HfAl2O5 in the amorphous state, one Ar atom, energetically preferred site in one glass model, centered 0.74 Å from the nearest atom of the unperturbed network, closest approach Ar–O at 2.59 Å, guest at rest by r2SCAN+rVV10 (remark: a learned potential made the glass; bonds of the glass change; counted from a lower form of the glass) => Bader charge of Ar -0.01 e, largest displacement of an atom of the glass 1.99 Å, strain energy of the glass 1.18 eV
WO3 in the amorphous state, one He atom by r2SCAN+rVV10 (remark: not checked against measurements; a learned potential made the glass; its cells are open ones, with large voids; in some cells the top is approximate, as no saddle converged, or counted from a lower form of the glass, or the barrier is only a lower bound for its path, or a lower path may be missing) => barrier to diffusion (highest point of the easiest path through the glass, relative to the lowest site, median over 3 cells) 0.01 eV, barrier to diffusion with zero-point energy (highest point of the easiest path through the glass, relative to the lowest site, median over 3 cells) 0.00 eV
amorphous In-Ga-Zn oxide (In:Ga:Zn = 3:2:1), O atom (bonded to 3 In and 1 Zn; 3.33 Å from the defect) at an O vacancy holding one H (charge -1; as H on metal; the missing O was bonded to 1 In, 1 Ga and 2 Zn; nearest metals Ga at 1.8 Å, Zn at 1.8 Å, In at 2.4 Å, Zn at 2.4 Å and Ga at 2.6 Å) by HSE06 on r2SCAN geometries (remark: such values missed their lab check; a learned potential made the glass; it may ionize in a larger cell; metals trap two of the electrons, and in HSE06 such forms are almost never as stable as charge +1) => quadrupole coupling C_Q of ¹⁷O -2.51 MHz
H-covered Al0.25Ga0.75N(0001)-(2×2) surface with N adatoms, reaction Mg(C5H5)2(g) + H* → MgC5H5* + C5H6(g) (exchange with a surface group; the molecule's C atom bonds to the surface group's H atom, and the rest of the molecule stays on the surface) at a surface N adatom, surface supercell of 1.04 nm² by r2SCAN+rVV10 (remark: not checked against measurements; a higher saddle may lie on the way; one random arrangement of the alloy; the saddle covers only a later part of the step; the saddle covers only part of the step) => reverse barrier (from the adsorbed products) 0.52 eV